According to HSE06, CsCl-type YSb in No. 221 (remark: doubtful) has a ⟨vF⟩ of 4.579 10⁵ m/s.

According to PBEsol, Ru3Ni in I4/mmm (at 2 GPa) has a ⟨vF⟩ of 3.381 10⁵ m/s.